Calculated properties

r²SCAN+rVV10 with HSE06 band edges predicts that a S atom occupying a N lattice site (S_N) in alpha-TiNI [Pmmn, no. 59] (equilibrated with the crystal's decomposition phases) (remark: further charges may be stable) has a defect formation energy at mid-gap of 0.87 eV. r²SCAN gives Mg4Pd2Pt [R-3m] an EFG tensor eigenvalue Vzz for Pt of -1.98 ×10²¹ V/m² and an asymmetry parameter η of the Pt EFG tensor of 0.00. r²SCAN shifted to the HSE06 gap predicts that Rb4LiAg3F12 [Im-3m, no. 229] has an index of refraction n for 589 nm light of 1.22. r²SCAN + SOC gives HfVGa [I4/mmm, no. 139] a magneto-crystalline anisotropy energy density K_MCA of 0.68 MJ/m³ and a magnetocrystalline energy of 0.22 meV per magnetic atom. r²SCAN+rVV10 gives K6Br5 [C2/m, no. 12] a volume per atom of 38.4 Å³ per atom. r²SCAN with HSE06 band edges gives W on Nb's site in Sr4Nb2O9 [P63/m] (in the growth that favours it most) a defect formation energy at mid-gap of -0.51 eV. HSE06 predicts that La on Zr's site next to La on Zr's site in ZrSiO4 [I41/amd] has a metastable (0/-1) thermodynamic transition level above the valence band edge of 0.87 eV, a metastable (0/-1) thermodynamic transition level below the conduction band edge of 5.59 eV, a metastable (-1/-2) thermodynamic transition level above the valence band edge of 0.78 eV and a metastable (-1/-2) thermodynamic transition level below the conduction band edge of 5.68 eV. r²SCAN + SOC predicts that C16H24MnN6O10S4 [P-1] has a magneto-crystalline anisotropy energy density K_MCA of 0.0030 MJ/m³ and a magnetocrystalline energy of 0.011 meV per magnetic atom. r²SCAN with HSE06 band edges gives a C atom occupying an O lattice site (C_O) in Mg3(BO3)2 [Pnnm, no. 58] (at (0.25, 0.68, 0), Wyckoff 4g, synthesis conditions most conducive to this defect) (remark: further charges may be stable) an E_f(q = +2, EF = E_VBM) of 0.04 eV. r²SCAN predicts that Cr3Ni4Rh4 [Immm, no. 71] has a magnetic moment per atom of 0.21 μ_B/atom. r²SCAN gives MgHgZnF6 [P-31c] a magnitude of the Hg quadrupole coupling constant of 5.77 MHz and a max. NQR freq. (Hg) of 2.88 MHz. r²SCAN gives recoil-free γ-ray resonance absorption by iridium-193 in MgIrSb [Pnma, no. 62] a ΔEQ(Ir) of 2.83 mm/s, an EFG tensor eigenvalue Vzz for Ir of 17.7 ×10²¹ V/m² and an asymmetry parameter η of the Ir EFG tensor of 0.48.